crystal & theory & result \\
\hline
rhombohedral Sr$_3$P$_2$O$_8$ (0001)/hexagonal MoTe$_2$ (0001) & r²SCAN+rVV10 & work of separation 0.315 J/m²; shortest distance across 3.36 Å; interface dipole -0.377 eV \\
rhombohedral KLuS$_2$ (10$\bar{1}$4)/cubic BaSnO$_3$ (100) & r²SCAN+rVV10 & work of separation 1.98 J/m²; shortest distance across 2.41 Å; interface dipole 0.480 eV \\
cubic Ni$_3$Ge (110)/monoclinic YTaO$_4$ (001) & r²SCAN+rVV10 & shortest distance across 1.88 Å; interface dipole -0.258 eV \\
cubic Y$_2$Ti$_2$O$_7$ (110)/pyrochlore Ca$_2$Nb$_2$O$_7$ (110) interface & r²SCAN+rVV10 with HSE06 band edges & valence offset (film less substrate) -1.44 eV; conduction offset (film less substrate) 0.130 eV \\
trigonal SrZn$_2$As$_2$ (0001)/trigonal CaCd$_2$As$_2$ (0001) interface, lattice match 3 & r²SCAN+rVV10 with HSE06 band edges & valence offset (film less substrate) 0.0592 eV; conduction offset (film less substrate) 0.242 eV \\
tetragonal Pb$_2$ZrTiO$_6$ (100) [perovskite (110)]/orthorhombic ZrGeTe$_4$ (010) interface & r²SCAN+rVV10 with HSE06 band edges & valence offset (film less substrate) -2.18 eV \\
trigonal BaMg$_2$Sb$_2$ (0001)/tetragonal TlSe (100) & r²SCAN+rVV10 & work of separation 0.578 J/m²; shortest distance across 2.54 Å; interface dipole -1.03 eV \\
C2/m As2Te3(201) on F-43m InP(110) & r²SCAN+rVV10 with HSE06 band edges & valence offset (film less substrate) 0.200 eV; conduction offset (film less substrate) -0.517 eV \\